DFT results

Mg3HgZn2Te6 (space group P3m1) by AK13 → average electron effective mass 0.23 m_e
BaAg2TiF8 (space group P2/m) by r²SCAN+rVV10 → average electron effective mass 3.96 m_e
Cs2MgI4 (space group I4/mmm) by AK13 → average electron effective mass 0.74 m_e
SrCaAuP (space group F-43m) by r2SCAN meta-GGA → average electron effective mass 0.17 m_e
MgPb4Te2S2Se (space group C2/m) by r2SCAN meta-GGA → average electron effective mass 0.22 m_e
ordered Cd0.6Zn0.4Te (space group I-4m2) by r2SCAN meta-GGA → average electron effective mass 0.10 m_e
Hf2TeSeS8 (space group P-1) by r²SCAN+D3(BJ) → average electron effective mass 0.22 m_e
Bi2AsP5S12 (space group Pm) by r²SCAN+D3(BJ) → average electron effective mass 0.39 m_e
PbSi4C5 (space group I-4) by mBJ (remark: doubtful) → average electron effective mass 0.37 m_e
H6O2ICl (space group R3m) by PBEsol+D3(BJ) → average electron effective mass 0.36 m_e
Zr3TiN4O2 (space group Amm2) by r2SCAN meta-GGA (remark: doubtful) → average electron effective mass 0.39 m_e
Ba2SrBi2 (space group P-3m1) by r2SCAN meta-GGA → average electron effective mass 0.14 m_e